Simulation summary

Task: estimate the HSE result for a (110)-oriented surface of Y₂Nb₂C₃ in C2/m (9.7 Å thick) (remark: doubtful: it includes the strain energy of another functional's geometry).
Answer: surface energy per unit area 2.08 J/m²

Task: estimate the MS2 result for a neutral iridium vacancy in Sc₄Ir₂Pt in R-3m (supercell size: 28 atoms).
Answer: mean density of states in a window of roughly ±0.4 eV centred on EF 0.536 states/eV per atom

Q: What does PET-OMat-S (machine-learned potential) give for a (100)-oriented surface of La₂ScGe₂ in P4/mbm (7.5 Å thick)?
A: The surface energy per unit area is 1.09 J/m².

Task: estimate the r2SCAN+D3(BJ)-ATM result for Sr4HfTi3O11 in Pm.
Answer: magnetic moment per atom 0.10 μB/atom

Task: estimate the r2SCAN+SOC result for the (100) surface of LaRu2SiAs in I4mm (8.4 Å film).
Answer: mean density of states in a window of roughly ±0.2 eV centred on EF 0.461 states/eV per atom

Task: estimate the GGA-PBEsol result for a neutral oxygen vacancy (2-fold site) in NaBiHf₂O₆ in C2/m (30-atom supercell, elemental reference states).
Answer: defect formation enthalpy ΔHf 4.62 eV

Q: What does HSE give for a (0001)-oriented surface of CrPt₃ in P6₃/mmc (4.5 Å thick) (remark: doubtful: the cells may be in different spin or electronic states, so their differences needn't come from the stated change)?
A: The work function Φ is 5.14 eV.

Task: estimate the GGA-PBEsol result for SrSn2Te3 in Immm.
Answer: K0 42 GPa

Task: estimate the r2SCAN+SOC result for substitutional titanium on the molybdenum site in rhombohedral molybdenum diboride (on 1 of 8 sublattice sites).
Answer: mean density of states in a window of roughly ±0.4 eV centred on EF 0.277 states/eV per atom

Task: estimate the GGA-PBEsol result for Pb₅S₃Se₂ in I4/mmm.
Answer: ΔEf -0.55 eV per atom

Q: What does HSE give for substitutional barium on the strontium site in SrMgInAl₂ in Imm2 (on 1 of 9 sublattice sites) (remark: doubtful: it includes the strain energy of another functional's geometry)?
A: The substitution energy E_sub is -0.10 eV.

Q: What does SevenNet-0+D3(BJ) (machine-learned potential) give for a neutral boron vacancy (5-fold site) in cesium octahydrotriborate in Cmcm (72-atom supercell, elemental reference states) (remark: doubtful: a label or description may not fit the structure that was computed)?
A: The defect formation enthalpy ΔHf is 0.76 eV.